Computed values

Ag7Cu intermetallic in P-1, neutral Cu antisite on the Ag site (site 1 of 4), 24-atom simulation cell, Cu-rich chemical potentials / GGA-PBEsol / defect formation energy 0.35 eV
CaMg6Cu6 intermetallic in C2/m, neutral Cu monovacancy (site 1 of 2), 26-atom cell, chemical potentials of the pure elements / GGA-PBEsol / defect formation energy 0.98 eV